{"formula": "Pt₃Cu₇", "sg": "Cm", "xc": "PET-OMat-S (machine-learned potential)", "minimum optical phonon frequency ω_min at the Γ point (imaginary modes negative) [cm-1]": 52.81}
{"formula": "SnMn₂F₆", "sg": "P3̄1m", "xc": "MACE-MPA-0 (machine-learned potential)", "minimum optical phonon frequency ω_min at the Γ point (imaginary modes negative) [cm-1]": 88.87}
{"formula": "CdGa₄P₄S", "sg": "R3m", "xc": "DFT (PBEsol)", "minimum optical phonon frequency ω_min at the Γ point (imaginary modes negative) [cm-1]": 41.87}
{"formula": "ScSbRu₂O₆", "sg": "C2/m", "xc": "MACE-MPA-0 (machine-learned potential)", "minimum optical phonon frequency ω_min at the Γ point (imaginary modes negative) [cm-1]": -283.2}
{"formula": "MnPtCo₄", "sg": "Cmmm", "xc": "DFT (PBEsol)", "minimum optical phonon frequency ω_min at the Γ point (imaginary modes negative) [cm-1]": 130.5}
{"formula": "CaY₃Zn₈", "sg": "R3m", "xc": "PET-OMAD-S (machine-learned potential)", "minimum optical phonon frequency ω_min at the Γ point (imaginary modes negative) [cm-1]": 79.50}
{"formula": "FeCo₄Zn₂Sn", "sg": "P4/mmm", "xc": "DFT (PBEsol)", "minimum optical phonon frequency ω_min at the Γ point (imaginary modes negative) [cm-1]": 96.10}
{"formula": "NbAu2Co", "sg": "P4/mmm", "xc": "SevenNet-0 (machine-learned potential)", "remark": "doubtful: it relaxed to a cell whose proportions differ from the given one's by over 8%", "minimum optical phonon frequency ω_min at the Γ point (imaginary modes negative) [cm-1]": 46.13}
{"formula": "AgSn₂InTe₄", "sg": "P2/m", "xc": "PET-OMAD-S (machine-learned potential)", "minimum optical phonon frequency ω_min at the Γ point (imaginary modes negative) [cm-1]": 30.50}
{"formula": "C16H30Si2", "sg": "P-1", "case": "at 1 GPa", "xc": "HSE06+D3(BJ)", "minimum optical phonon frequency ω_min at the Γ point (imaginary modes negative) [cm-1]": 57.83}
{"formula": "RaMgAsH", "sg": "P3m1", "xc": "DFT (PBEsol)", "minimum optical phonon frequency ω_min at the Γ point (imaginary modes negative) [cm-1]": 89.04}
{"formula": "CuCoSe2", "sg": "P-4m2", "xc": "r²SCAN+rVV10", "remark": "not the ground state; doubtful", "minimum optical phonon frequency ω_min at the Γ point (imaginary modes negative) [cm-1]": 109.2}
{"formula": "FeTi2Si2", "sg": "C2/m", "xc": "PET-OMat-S (machine-learned potential)", "minimum optical phonon frequency ω_min at the Γ point (imaginary modes negative) [cm-1]": 142.2}
{"formula": "beta-tetrathiafulvalene (C₆H₄S₄)", "xc": "rVV10", "minimum optical phonon frequency ω_min at the Γ point (imaginary modes negative) [cm-1]": 23.87}
{"formula": "CoPt₂Al₄", "sg": "C2/m", "xc": "SevenNet-0 (machine-learned potential)", "minimum optical phonon frequency ω_min at the Γ point (imaginary modes negative) [cm-1]": 24.37}
{"formula": "Ti₂VAu", "sg": "P4/mmm", "xc": "DFT (PBEsol)", "minimum optical phonon frequency ω_min at the Γ point (imaginary modes negative) [cm-1]": 130.6}